DFT results

HSE06 with spin–orbit coupling gives free holes in 1T-TiS2 a Seebeck coefficient at 900 K (doping 1e+18 per cm³) of 157 μV/K, a Seebeck coefficient at 900 K (doping 1e+19 per cm³) of 336 μV/K, a Seebeck coefficient at 900 K (doping 1e+20 per cm³) of 256 μV/K and a Seebeck coefficient at 900 K (doping 1e+21 per cm³) of 109 μV/K. r²SCAN with spin–orbit coupling predicts that holes in Ba4InSbO8 (Cmmm) has a Seebeck coefficient at 900 K (doping 1e+18 per cm³) of 855 μV/K, a Seebeck coefficient at 900 K (doping 1e+19 per cm³) of 657 μV/K, a Seebeck coefficient at 900 K (doping 1e+20 per cm³) of 458 μV/K and a Seebeck coefficient at 900 K (doping 1e+21 per cm³) of 263 μV/K. HSE06 with spin–orbit coupling gives electrons in MoS2 (P-6m2) a Seebeck coefficient at 900 K (doping 1e+18 per cm³) of -734 μV/K, a Seebeck coefficient at 900 K (doping 1e+19 per cm³) of -536 μV/K, a Seebeck coefficient at 900 K (doping 1e+20 per cm³) of -340 μV/K and a Seebeck coefficient at 900 K (doping 1e+21 per cm³) of -162 μV/K. HSE06 gives electron carriers in cubic Br6 Dy1 Li1 Rb2 (#225) a Seebeck coefficient at 900 K (doping 1e+18 per cm³) of -794 μV/K, a Seebeck coefficient at 900 K (doping 1e+19 per cm³) of -596 μV/K, a Seebeck coefficient at 900 K (doping 1e+20 per cm³) of -398 μV/K and a Seebeck coefficient at 900 K (doping 1e+21 per cm³) of -204 μV/K.